Computed values

When an Y dopant on an In site (Y(In)) in indium(III) arsenide (neutral, 1e20 defects/cm³) is calculated with HSE06 (partly with r2SCAN force constants) + T-matrix and Boltzmann transport (remark: the same calculation in r2SCAN missed its lab check), the lattice thermal conductivity at 200 K is 21.2 W/(m K), the lattice thermal conductivity at 400 K is 11.8 W/(m K) and the lattice thermal conductivity at 600 K is 8.12 W/(m K).

We ran RPBE//rev-vdW-DF2 on the decomposition of adsorbed CH3C to adsorbed CH2C and adsorbed H on silicon-terminated HfSi(210) (indexed with b < c < a) and found that its activation barrier from the adsorbed reactant is 0.65 eV.

We ran PBEsol on ML GeSe (structure type: SnS) (at +2% biaxial strain, in a form with the polar displacement turned along the zigzag axis, on the polar form's lattice) (remark: not checked against measurements) and found that its energy relative to the polar form is 36.97 meV per 4-atom cell.

When adsorption structure of CO on bare, non-hydroxylated α-MoO3(010) (coverage 0.77 per nm², reacted: CO2 (with O from the surface, unbound)) is calculated with r2SCAN+rVV10 (remark: other products may be lower), the reactive adsorption energy from the gas (negative if exothermic) is -0.48 eV.

We ran B2GP-PLYP-D3(BJ)//ωB97X-D3(BJ) on the gas-phase dissociative ionization e⁻ + GeMe(OH) → GeMe + OH⁺ + 2 e⁻ (remark: not checked against measurements) and found that its thermochemical threshold energy at 0 K is 17.33 eV.

When the aqueous half-reaction [MoO(H2O)5]²⁺ + e⁻ ⇌ [Mo(OH)2(H2O)4]⁺ is calculated with PBE0-D3(BJ)/SMD//B3LYP-D4 with no outer waters and a literature proton hydration energy (remark: the same calculation in ωB97M-V/SMD missed its lab check; the method's mean absolute error on like measurements is 0.38 V), the standard reduction potential vs SHE is -0.12 V.

When the aqueous conversion of [Ce(HPO4)(H2O)8]⁺ (tricapped trigonal prismatic, doublet, ligand bound by 1 phosphoryl O, protonated at phosphoryl O) to [Ce(HPO4)(H2O)7]⁺ (dodecahedral, doublet, ligand bound by 1 phosphoryl O, protonated at phosphoryl O) (balanced by liquid water; ligand, in any protonation state: phosphate) is calculated with r2SCAN-D4/SMD//B3LYP-D4 with no outer waters (remark: not checked against measurements; Ce's f orbital was held fixed, which can move it by several kJ/mol), the standard Gibbs energy change at 25 °C is -0.5 kJ/mol.

When the dissociation step *CH2C(O)CHN(CH2)CH2O → *CH2NCHC(CH2)O + *HCHO on the (111) facet of Cu is calculated with harmonic transition-state theory on optB88-vdW//rev-vdW-DF2 (remark: the same calculation in rev-vdW-DF2 missed its lab check on barriers), the log10 of the forward rate constant in s⁻¹ (200 °C) is 5.1, the log10 of the forward rate constant in s⁻¹ (300 °C) is 6.7, the log10 of the forward rate constant in s⁻¹ (400 °C) is 7.8 and the log10 of the backward rate constant in s⁻¹ (300 °C, per site at unit coverages) is 10.7.

When an O atom (of a hydroxyl; neighbours In at 2.15 Å (which has 6 O), In at 2.19 Å (6 O), In at 2.37 Å (5 O); H at 0.971 Å; 0.97 Å from the defect) at interstitial H (charge +1; as a hydroxyl; nearest metals In at 2.6 Å, In at 2.6 Å, In at 2.7 Å, In at 2.8 Å and Zn at 3.5 Å) in amorphous In-Ga-Zn-O (In:Ga:Zn = 5:1:6) (1 eV broadening, energy scale calibrated to ZnO's measured peak) is calculated with LAK with a full core hole on r2SCAN geometries (remark: not checked against measurements; a learned potential made the glass; includes a lasting rearrangement of the glass), the peak cross-section of the O K-edge absorption (1st of 3 peaks) is 1.09 Mb, the peak cross-section of the O K-edge absorption (2nd of 3 peaks) is 0.89 Mb and the peak cross-section of the O K-edge absorption (3rd of 3 peaks) is 0.53 Mb.

When a single Ni adatom on clean GaAs(110) (including any reaction with the surface) is calculated with PBEsol (remark: the same calculation in r2SCAN+rVV10 missed its lab check; an atom lies within the surface; it reacts with the surface, and a lower structure may well be missing), the binding energy against the free atom (positive if bound) is 4.61 eV.

We ran PBEsol on wurtzite AlN with Zn on 8.33% of the cation sites and Si on 8.33% of the cation sites ((0001) film at 0% biaxial strain, one quasi-random Al40Zn4Si4N48 cell) (remark: not checked against measurements) and found that its static permittivity perpendicular to c (at fixed strain) is 8.66 and its static permittivity along c (at fixed strain) is 10.23.

When an adlayer of CH3C on Co/Si-terminated CoSi2(110) (1.21 nm² cell) is calculated with optB88-vdW//rev-vdW-DF2 (remark: not checked against measurements; the surface itself rearranges; a forced packing, past saturation), the mean formation energy per adsorbate (10.7 per nm², against CH4(g) and H2(g)) is 2.55 eV.